Computed values

PET-OMat-S (machine-learned potential) gives CoNi3 in P4/mmm a bulk modulus B of 197 GPa.
DFT-HSE06 gives RuIr3Si2 in Pmc21 a D(E) averaged from about 0.4 eV below to about 0.4 eV above E_F of 0.318 states/eV per atom.